First-principles data

DFT-LDA run on Al4SnSiO10 (Amm2, #38) (remark: doubtful: it includes the strain energy of another functional's geometry) finished: energy of mixing from Al2SiO5 and Al2SnO5 in the Cmcm structure = 14.64 meV/atom